Cr2 Mo1 Te6 [C2/m] by HSE06 (remark: doubtful) -> total magnetic moment per atom 0.44 Bohr magnetons per atom